* CO2 adsorbed on bare Ru(0001), coverage 0.99 per nm², intact: r2SCAN+rVV10 (remark: this method missed its lab check) E$_{ad}$ (negative values indicate attraction to the surface) -0.70 eV
* non-crystalline In–Ga–Zn oxide with [In]:[Ga]:[Zn] = 3:1:1, O atom (bonded to 2 In and 1 Ga; 3.62 Å from the defect) at interstitial H (charge -1; as a hydroxyl; nearest metals Zn at 2.3 Å, Zn at 2.4 Å, Ga at 2.5 Å, Ga at 2.6 Å and In at 2.6 Å): DFT (r2SCAN) (remark: not checked against measurements; a learned potential made the glass; it may ionize in a larger cell; metals trap two of the electrons, and in HSE06 such forms are almost never as stable as charge +1; without the cell's charged background, about 0.2 eV higher per unit of positive charge; with the core hole its sign may differ) initial-state contribution to the O 1s binding energy shift from the average over O atoms in the defect-free film -0.15 eV, O 1s binding energy shift without final-state effects, relative to the same atom in the absence of the defect 0.01 eV
* gaseous BCl2(OiPr), name: dichloro(isopropoxy)borane: B2GP-PLYP-D3(BJ)//ωB97X-D3(BJ) (remark: not checked against measurements; the ion is at best metastable; a dipole-bound anion wouldn't show in this basis) adiabatic electron affinity (AEA) -0.35 eV
* SiCl4 adsorbed on hydroxylated α-Al2O3(1-102), with 4.1 terminal OH and 4.1 bridging OH per nm², coverage 0.82 per nm², intact: HSE06-D3//r2SCAN+rVV10 (remark: not checked against measurements; at best metastable, as a reacted form is lower in r2SCAN+rVV10) E$_{ad}$ (negative values indicate attraction to the surface) -1.35 eV
* amorphous ternary oxide containing indium and zinc in a mole ratio of 1 to 2, In atom (neighbours O at 2.11, 2.15, 2.16 and 2.17 Å; nearest metal Zn at 3.00 Å; 1.97 Å from the defect) with the most spin in its sphere at an O vacancy (charge +1; the missing O was bonded to 2 In and 2 Zn; nearest metals In at 2.0 Å, Zn at 2.3 Å, Zn at 2.5 Å, In at 2.7 Å and Zn at 3.2 Å): DFT (r2SCAN) (remark: a learned potential made the glass; it may ionize in a larger cell; this form is never the stable one in HSE06) s contribution to the local spin moment in the PAW sphere 0.062 electrons, p-projected spin density integrated over the atomic PAW sphere 0.057 electrons, d component of the site-projected spin magnetisation (PAW sphere) 0.013 electrons
* fluorinated monoclinic HfO2(-111), with 18.3 F per nm², ligand transfer F* + AlCl3 → Cl* + AlFCl2, which hands Cl to a top Hf atom (originally bonded to 5 F and 3 O), 1.31 nm² cell: HSE06-D3(BJ)//r2SCAN+rVV10 (remark: r2SCAN+rVV10 missed its lab check on barriers; no saddle was found; other bonds change too; the starting site has a lower form; the surface is metastable, as it has a lower form) activation energy E$_{a}$, referenced to the adsorbed state 1.63 eV
* (21$\bar{3}$0)-plane 180° domain wall of wz-Al$_{0.833}$Y$_{0.167}$N, IDB* domain wall, kink-to-kink distance 2½ cells, step carried by the kinks already present, one random site decoration over 216 sites: HSE06 on r2SCAN+rVV10 geometries (remark: not checked against measurements; a lower form on the path isn't counted) domain wall energy density 225 mJ/m²
* HfZrO$_{4}$ (P2$_{1}$), substitutional Ti on the Hf site, alloy with ordered site occupancies: DD-RSH-CAM (remark: this method missed its lab check) minimum stable charge q$_{min}$ -2 e
* amorphous InGaZnO4 of low density (5.24 g/cm³), O atom (neighbours Ga at 1.84 Å (which has 3 O), Ga at 1.88 Å (4 O), Zn at 2.06 Å (4 O); 2.85 Å from the defect) at an O vacancy (charge +1; the missing O was bonded to 1 Ga and 2 Zn; nearest metals Ga at 1.8 Å, Zn at 2.0 Å, Zn at 2.2 Å, Zn at 3.0 Å and Ga at 3.6 Å): DFT (r2SCAN) (remark: a learned potential made the glass; this form is never the stable one in HSE06) s contribution to the local spin moment in the PAW sphere 0.006 electrons, p-projected spin density integrated over the atomic PAW sphere 0.031 electrons
* amorphous SiO$_{2}$ with 4.1×10¹⁴ OH/cm², reaction Mo(CO)6 → Mo(CO)5* + CO, in-plane cell area 1.45 nm², pressure of the gas 10 Pa: transition-state theory on optB88-vdW//r2SCAN+rVV10 (remark: r2SCAN+rVV10 missed its lab check on sticking probabilities; one patch of a glass that a learned potential made; the slab has a lower form) base-10 logarithm of the per-site net rate in s⁻¹ at 150 °C, assuming no competing reactions -2.9, base-10 logarithm of the per-site net rate in s⁻¹ at 250 °C, assuming no competing reactions -2.5, base-10 logarithm of the per-site net rate in s⁻¹ at 350 °C, assuming no competing reactions -2.1, base-10 logarithm of the per-site net rate in s⁻¹ at 450 °C, assuming no competing reactions -1.8
* TiN (Fm-3m), free-standing 0.64 nm thick (100) film, 3 atomic layers, with 5.6 H atoms/nm² adsorbed in an ordered layer on the top face, 300 K, current along [001]: DFT (r2SCAN) (remark: not checked against measurements; the adsorbed layer is unstable against desorbing as molecules) ballistic conductance divided by width (G$_{b}$/W) 7.16 G₀/nm, ballistic conductance normalised to cross-sectional area 0.873 ×10¹⁵ S/m², conductance per unit cross section relative to bulk in the ballistic limit 0.775, bulk-normalized conductivity (CRTA, same τ as bulk) 0.674, ballistic conductance normalized to the clean-film value in the same crystallographic direction 0.815
* P in place of Ti at the (011) twin boundary in C54-phase TiSi$_{2}$, 0.88 solute atoms per nm², with a the shortest axis and c the longest: PBEsol + Landauer transport (remark: the same calculation in r2SCAN missed its lab check on pure metals' clean boundaries; may not be converged) solute-induced increase in specific grain boundary resistance 0.323 fΩ m², specific resistance 1.11 fΩ m², average probability of electron reflection 40.3 %, specific Landauer conductance (per unit area) 0.3647 ×10¹⁵ S/m²
* surface reaction CCCC_ads → CCC_ads + C$_{ads}$ over Rh(111): RPBE//rev-vdW-DF2 (remark: not checked against measurements) ΔE$_{rxn}$ (species adsorbed separately) -0.28 eV
* separation of the isolated, weakly bound cluster anion HfF$_{4}$(NH$_{3}$)⁻ into HfF$_{3}$(NH$_{3}$) and F⁻: ωB97M-V//ωB97X-D3(BJ) (remark: not checked against measurements; the ion is at best metastable; a dipole-bound anion wouldn't show in this basis) D(0 K) 3.34 eV
* GaN, Ga vacancy, charge -1, spin 1, about Cs symmetry, nucleus: Ga with 4 N at 1.86 to 1.97 Å, 3.87 Å from the atom with the most spin: DD-PBE0 on HSE06 geometries (remark: the isotropic part lacks core polarization) Fermi contact term for ⁶⁹Ga -8.24 MHz, Ga-69 dipolar hyperfine constant A$_{dip}$ (A∥ = A$_{iso}$ + 2A_dip) 0.17 MHz
* aqueous species Sc(H$_{3}$SiO$_{4}$)(H$_{2}$O)$_{5}$²⁺, octahedral, singlet, ligand bound by 1 O, protonated at O ×3; ligand, in any protonation state: silicate: ωB97M-V/SMD//B3LYP-D4 with no outer waters HOMO eigenvalue -11.287 eV, LUMO level (possibly a diffuse orbital) 0.272 eV, ΔG$_{solv}$ (implicit solvent) -958.2 kJ mol⁻¹, electric dipole moment with respect to the center of mass 22.45 D
* wurtzite Al0.75Sc0.25N with B on 8.33% of the cation sites, (0001) film at 0% biaxial strain, one quasi-random Al32Sc12B4N48 cell, lowest unconstrained path found for polarization reversal in 48 formula units: r2SCAN+rVV10 transition-state volume per cation 21.86 Å^3, c/a (TS) 1.532, computed band-gap energy (at the transition state) 2.93 eV
* AlN in the NaCl (B1) structure containing 50% scandium on the metal sites, no applied stress, one SQS realization with cell contents Al$_{24}$Sc$_{24}$N$_{48}$: r2SCAN+rVV10 (remark: this method missed its lab check) total energy relative to the wurtzite structure -103.4 meV per formula unit
* gaseous n-C4H10, name: butane: ωB97M-V//ωB97X-D3(BJ) energy change of the cation on relaxation from the neutral geometry -1.05 eV
* Si–O bond cleavage in Si(OH)$_{3}$-OSiH$_{3}$ (a cluster model of SiO$_{2}$) by H$_{2}$PO$_{4}$⁻ in aqueous solution, 3 additional explicit water molecules, 1 M etchant, associative mechanism: ωB97M-V/C-PCM//B3LYP-D4 (remark: this method missed its lab check) free energy of activation ΔG$_{act}$ (25 °C, max. rise from reactants or any prior minimum) 56.6 kJ mol⁻¹, log10 k (Eyring, per bond, k in s⁻¹, 25 °C, 1 M etchant) 2.9
* H adatom on Ir(111) precovered with 7.8 CO per nm², surface cell area 1.03 nm²: r2SCAN+rVV10//rev-vdW-DF2 (remark: the same calculation in rev-vdW-DF2 missed its lab check on clean surfaces) H$_{2}$(g)-referenced formation energy -0.50 eV, weakening of adsorption relative to the clean surface (positive if weaker) 0.12 eV
* bare Co(0001), ordered monolayer of the amine C8H19N (R-NH2 → RNH2*, R = octyl), 5.44 molecules per nm², 2 per cell: optB88-vdW on rev-vdW-DF2 geometries (remark: not checked against measurements) average reaction energy per adsorbate (uncoated surface and gas as reference, negative = favourable) -1.58 eV
* the reaction Al(CH3CH(CH2)CH3)(iPr-amd)* → Al(iPr-amd)* + CH3CH(CH2)CH3* on Al/Co-terminated CoAl(110), iPr-amd: N,N'-diisopropylacetamidinate: harmonic transition-state theory on r2SCAN+rVV10//rev-vdW-DF2 (remark: the same calculation in rev-vdW-DF2 missed its lab check on barriers; the slab's lower magnetic state isn't used) log10 k$_{f}$(200 °C) in s⁻¹ 13.0, log10 k$_{f}$(300 °C) in s⁻¹ 13.1, log10 k$_{f}$(400 °C) in s⁻¹ 13.1, log10 of the reverse reaction rate per site in s⁻¹ at unit coverages and 300 °C 5.9
* an O vacancy in amorphous Ga-Zn oxide (Ga:Zn = 5:1), 174-atom sample no. 3, Fermi level at the conduction band minimum, against ½O2: HISS (remark: a learned potential made the glass; not checked against measurements) minimum formation energy among the sites for charge 0 2.94 eV
* F adatom defect in free-standing monolayer InSe: hybrid DFT (HSE06) (remark: the same atoms are lower as another defect; such values missed their lab check) trap level E$_{t}$ − E$_{v}$ (1+/0) 1.31 eV, trap depth E$_{c}$ − E$_{t}$ (1+/0) 0.96 eV, ε(+1/0) − E$_{vac}$ -5.12 eV, trap level E$_{t}$ − E$_{v}$ (0/1-) 1.42 eV, trap depth E$_{c}$ − E$_{t}$ (0/1-) 0.85 eV, ε(0/-1) − E$_{vac}$ -5.02 eV
* clean Si(001)-(2×1), reaction SiH4(g) → SiH3* + H* (dissociative adsorption; SiH3 goes to the Sn atom and H to the Si atom) at the two atoms of one dimer (bare Si and bare Sn), 2.36 nm² surface cell: rev-vdW-DF2//r2SCAN+rVV10 (remark: not checked against measurements) adsorption energy before reaction, E(adsorbed) − E(separated) -0.40 eV, overall reaction energy, from the separated reactants to the product -1.35 eV
* clean Si$_{0.75}$Ge$_{0.25}$(001)-(2×1) surface of a layer commensurate with the silicon lattice (−1.0% in-plane strain), reaction Ge (adatom) + Si (top layer) → Ge (top layer) + Si (adatom) (an adatom's exchange into the top layer), 2.36 nm² surface cell: HSE06-D3(BJ)//r2SCAN+rVV10 (remark: not checked against measurements; one random arrangement of the alloy) energy change of the reaction 0.27 eV
* Al(CH2CHCH2)(N(CH3)2)2 adsorbed on Al/Rh-terminated RhAl(110): rev-vdW-DF2 (remark: this method missed its lab check) adsorption energy, with more negative values meaning stronger binding -3.21 eV, E$_{f}$ (vs. Al(s), CH$_{4}$(g), NH$_{3}$(g), H$_{2}$(g)) 3.45 eV
* non-crystalline In–Ga–Zn oxide with [In]:[Ga]:[Zn] = 2:1:2, O atom (bonded to 1 In, 2 Ga and 1 Zn; to 1 In and 2 Ga without the defect; 2.48 Å from the defect) at interstitial H (charge -1; as H on metal; nearest metals Ga at 1.6 Å, Ga at 2.1 Å, Zn at 2.9 Å, Ga at 3.2 Å and Ga at 3.2 Å): DFT (r2SCAN) (remark: such values missed their lab check; a learned potential made the glass; usually not the lowest form at this charge) C_Q(¹⁷O) 4.80 MHz, η (EFG) 0.59
* gas-phase dissociation Ru(NMe2)3⁻ → Ru(NMe2)2 + NMe2⁻: ωB97M-V//ωB97X-D3(BJ) (remark: not checked against measurements) D(0 K) 3.11 eV
* reaction Al(CH3CH(CH2)CH3)(Cp)* → Al(CH3CH(CH2)CH3)* + (Cp)* on Al-terminated γ-TiAl(110): r2SCAN+rVV10//rev-vdW-DF2 (remark: the same calculation in rev-vdW-DF2 missed its lab check; no saddle, as the path falls straight to the products; the slab's lower magnetic state isn't used) E$_{a}$ along the proposed path (from the adsorbed reactant) 0.10 eV
* SiBr$_{2}$ adsorbate on the silicon-terminated (112) face of tetragonal-phase WSi$_{2}$: r2SCAN+rVV10//rev-vdW-DF2 (remark: the same calculation in rev-vdW-DF2 missed its lab check on binding energies) harmonic-oscillator adsorption free energy at 10 Pa, 200 °C -1.32 eV, harmonic-oscillator adsorption free energy at 10 Pa, 300 °C -1.06 eV, harmonic-oscillator adsorption free energy at 10 Pa, 400 °C -0.79 eV